At the PBE0-D3(BJ) level, the gas-phase reaction NbH5 → NbH4 + H shows a length of the Nb-H bond to the dissociating ligand before dissociation of 1.774 angstrom, a total Mayer-Wiberg bond order to the leaving ligand of 0.93, a relaxed force constant of the dissociating bond of 186 N/m, a Bader charge of the leaving ligand in the reactant of -0.48 e and an electronic dissociation energy to unrelaxed fragments of 297 kJ mol⁻¹.